Simulation summary

Crystal; Space group; Theory; Result
Zr3NbAl2C2; P3m1; MACE-MPA-0 (machine-learned potential); "C44 88.46 GPa; ν_VRH 0.251; polycrystalline longitudinal elastic wave velocity vl 6.654 km/s; transverse acoustic velocity vT in polycrystalline form 3.837 km/s; Debye temperature from elastic wave velocities 497.2 K"
Co4Cu3Pd; P-6m2; MACE-MPA-0 (machine-learned potential); "C44 52.37 GPa; ν_VRH 0.326; polycrystalline longitudinal elastic wave velocity vl 5.209 km/s; transverse acoustic velocity vT in polycrystalline form 2.647 km/s; Debye temperature from elastic wave velocities 386.2 K"
AlIrSrTi; F-43m; N12; "C44 11.38 GPa; ν_VRH 0.417"
AgCu3Sn3; I4mm; MACE-MPA-0 (machine-learned potential); "C44 0.32 GPa; ν_VRH 0.454"